Simulation summary

initially bare Pt(111), after adsorbing 15.0 H per nm², 0.80 nm² cell / r2SCAN+rVV10 (remark: a rebuilt layer, which a real surface needn't reach; from a provisional projection; r2SCAN+rVV10's magnetism here may be an artefact) / mean ICOHP of the intact Pt–Pt back bonds before modification, for surface Pt bonded to 1 H of the added atoms: -1.11 eV / bond-averaged ICOHP for intact back bonds from surface Pt with 1 added H to neighboring Pt, after modification: -1.01 eV